Computed values

Al3BN4 (P-43m) by PET-MAD-S 1.6 (machine-learned potential) => excess enthalpy over a mechanical mixture of F-43m BN and F-43m AlN 233.3 meV/atom